Calculated properties

CsSrI2Cl [Pm]
functional: PET-OMat-S+D3(BJ) (machine-learned potential)
remark: doubtful: the cell and its end members may not have kept one structure
energy of mixing ΔE_mix (reference states: CsSrCl3 and CsSrI3, both in space group P1): -3.691 meV/atom